DFT results

La₂Fe₂AlSiC (space group Cm) by PBEsol -> polycrystalline longitudinal sound velocity 4.771 km s⁻¹, polycrystalline transverse sound velocity 2.692 km s⁻¹, elastic Debye temperature θ_D 343.6 K
ZrV₅Ga₂N₂ (space group Amm2) by PBEsol -> polycrystalline longitudinal sound velocity 6.560 km s⁻¹, polycrystalline transverse sound velocity 3.546 km s⁻¹, elastic Debye temperature θ_D 509.4 K
Al₅P₄Sb (space group Imm2) by PBEsol -> polycrystalline longitudinal sound velocity 6.813 km s⁻¹, polycrystalline transverse sound velocity 3.798 km s⁻¹, elastic Debye temperature θ_D 449.5 K
Rb4I3BrF4 (space group Amm2) by HISS -> polycrystalline longitudinal sound velocity 2.412 km s⁻¹, polycrystalline transverse sound velocity 1.123 km s⁻¹, elastic Debye temperature θ_D 121.4 K
Ti3MoSi2 (space group Fmm2) by PBEsol -> polycrystalline longitudinal sound velocity 7.708 km s⁻¹, polycrystalline transverse sound velocity 4.571 km s⁻¹, elastic Debye temperature θ_D 614.2 K
BiSb₃Nb₄O₁₆ (space group P1) by PBEsol (remark: doubtful: the cell isn't fully relaxed) -> polycrystalline longitudinal sound velocity 4.405 km s⁻¹, polycrystalline transverse sound velocity 2.388 km s⁻¹, elastic Debye temperature θ_D 332.9 K
LaYAuPd (space group F4̄3m) by PET-OMat-S (machine-learned potential) -> polycrystalline longitudinal sound velocity 3.015 km s⁻¹, polycrystalline transverse sound velocity 0.743 km s⁻¹, elastic Debye temperature θ_D 87.03 K
TiCrSi₄C₆ (space group Pmm2) by PBEsol -> polycrystalline longitudinal sound velocity 9.424 km s⁻¹, polycrystalline transverse sound velocity 5.061 km s⁻¹, elastic Debye temperature θ_D 762.0 K
V6RhSi (space group Pm-3) by PET-OMat-S (machine-learned potential) -> polycrystalline longitudinal sound velocity 6.825 km s⁻¹, polycrystalline transverse sound velocity 3.646 km s⁻¹, elastic Debye temperature θ_D 512.0 K
CoFePt2 (space group I-4m2) by PBEsol (remark: not the ground state) -> polycrystalline longitudinal sound velocity 4.811 km s⁻¹, polycrystalline transverse sound velocity 2.347 km s⁻¹, elastic Debye temperature θ_D 333.1 K
BaSrCu₃O₅ (space group Amm2) by PBEsol -> polycrystalline longitudinal sound velocity 5.334 km s⁻¹, polycrystalline transverse sound velocity 2.783 km s⁻¹, elastic Debye temperature θ_D 386.3 K
Y₅ScSe₃S₃ (space group Cm) by PBEsol -> polycrystalline longitudinal sound velocity 5.566 km s⁻¹, polycrystalline transverse sound velocity 3.193 km s⁻¹, elastic Debye temperature θ_D 380.9 K
Ti₆GaSb (space group Pm3̄) by PET-OMat-S (machine-learned potential) -> polycrystalline longitudinal sound velocity 5.165 km s⁻¹, polycrystalline transverse sound velocity 2.504 km s⁻¹, elastic Debye temperature θ_D 325.1 K
Pt₇Au (space group Fm3̄m) by N12 -> polycrystalline longitudinal sound velocity 3.934 km s⁻¹, polycrystalline transverse sound velocity 1.666 km s⁻¹, elastic Debye temperature θ_D 225.4 K
Ti2NbCu (space group Fm-3m) by SevenNet-0 (machine-learned potential) -> polycrystalline longitudinal sound velocity 4.715 km s⁻¹, polycrystalline transverse sound velocity 1.225 km s⁻¹, elastic Debye temperature θ_D 165.5 K
KPN₂ (space group Fd3̄m) by PET-OMat-S (machine-learned potential) -> polycrystalline longitudinal sound velocity 9.853 km s⁻¹, polycrystalline transverse sound velocity 5.692 km s⁻¹, elastic Debye temperature θ_D 798.5 K